Computed values

| compound | symmetry | functional | result |
|---|---|---|---|
| Mg3Sn2O7 | Cmc21, orthorhombic | r2SCANh | calculated least direct gap 4.34 eV; density 5.35 g/cm³; energy above competing phases 71 meV/atom |
| Yb4OF6 | P42/nmc, tetragonal | r2SCAN | volume 14.9 Å³ per atom |
| La2Ru2Si2C | C2/m, monoclinic | PBEsol | formation energy -0.72 eV per atom |
| KAgGeF6 | P312, trigonal | r2SCAN+rVV10 | shear modulus 9 GPa; Young's modulus 24 GPa |